crystal, system, method, remark, net Bader charge of the reacting W atom at the TS [e], net Bader charge of the reacting S atom at the TS [e], net Bader charge of the reacting Hf atom at the TS [e], net Bader charge of the reacting I atom at the TS [e]
clean W(110), "reaction [C4H9S]* + HfI4 → I* + [C4H9S]HfI3 at a full inhibitor layer of butanethiol (bound by BuSH → C4H9S* + ½ H2; 6.1 per nm²), less one molecule per cell,, 1.48 nm² cell", r2SCAN+rVV10, the reference layer relaxed to a lower form, 0.42, -0.72, 1.52, -0.42